When trigonal Mn2GeI6 (space group P-31m, #162) is calculated with derived from the RPA on the spins' coupling (on r2SCAN+U's orbitals) (remark: too small to rank the orders), the RPA energy of the ferromagnetic state relative to the most stable antiparallel order is 0.8 meV per magnetic atom.

When tetragonal FeVSbO6 (space group P42nm, #102) is calculated with derived from the RPA on the spins' coupling (on r2SCAN+U's orbitals), the RPA energy of the ferromagnetic state relative to the most stable antiparallel order is 23 meV per magnetic atom.

We ran derived from the RPA on the spins' coupling (on r2SCAN+U's orbitals) on triclinic CoC4H2O4·3H2O (space group P-1, #2) (remark: too small to rank the orders) and found that its RPA energy of the ferromagnetic state relative to the most stable antiparallel order is 0.0 meV per magnetic atom.

We ran derived from the RPA on the spins' coupling (on r2SCAN+U's orbitals) on defect chalcopyrite MnGa2Se4 (remark: too small to rank the orders) and found that its RPA energy of the ferromagnetic state relative to the most stable antiparallel order is 0.0 meV per magnetic atom.